Simulation summary

The initial uptake of tricarbonyl(2,3-dimethylbutadiene)ruthenium after the inhibitor butanal (100 Pa; a layer with a one-molecule gap in each cell wherever it stays) on pristine Ru(0001) compared with an amorphous Si₃N₄ surface carrying 4.3 NH₂ and 4.3 NH groups per nm² (precursor pressure at the surface 10 Pa) was studied in transition-state theory on optB88-vdW//r2SCAN+rVV10 (no better than guessing on published processes) (remark: r2SCAN+rVV10 missed its lab check on sticking probabilities; first steps on ideal surfaces, not a film's selectivity; one patch of a glass that a learned potential made; the slab has a lower form; this approach missed its lab check on selectivity; uptake on Ru(0001) may be too high), where its log10 uptake rate on Ru(0001) minus log10 uptake rate on Si₃N₄ at 150 °C equals 14.2, its log10 uptake rate on Ru(0001) minus log10 uptake rate on Si₃N₄ at 250 °C equals 12.3 and its log10 uptake rate on Ru(0001) minus log10 uptake rate on Si₃N₄ at 350 °C equals 10.8.